Calculated properties

Crystal & System & Method & Remark & Initial-state Ga 1s core-level binding energy shift relative to the Ga average in the defect-free film [eV] & Initial-state chemical shift of the Ga 1s XPS binding energy from the same atom's defect-free value [eV] \\
\hline
non-crystalline Ga$_2$O$_3$ & Ga atom (bonded to 5 O; 3.39 Å from the defect) at interstitial H (charge -1; as a hydroxyl; nearest metals Ga at 2.3 Å, Ga at 2.5 Å, Ga at 2.7 Å, Ga at 2.8 Å and Ga at 3.0 Å) & DFT-r2SCAN & not checked against measurements; a learned potential made the glass; metals trap two of the electrons; includes a lasting rearrangement of the glass; without the cell's charged background, about 0.2 eV higher per unit of positive charge; with the core hole its sign may differ & -0.06 & 0.22 \\
Ga-Zn-O in the amorphous phase (Ga:Zn at. ratio 5:1) & Ga atom (bonded to 4 O; 3.44 Å from the defect) at interstitial H (charge -1; as a hydroxyl; nearest metals Ga at 2.4 Å, Zn at 2.5 Å, Zn at 2.5 Å, Ga at 2.6 Å and Ga at 2.7 Å) & DFT-r2SCAN & not checked against measurements; a learned potential made the glass; metals trap two of the electrons; includes a lasting rearrangement of the glass; without the cell's charged background, about 0.2 eV higher per unit of positive charge; with the core hole its sign may differ & -0.05 & 0.25 \\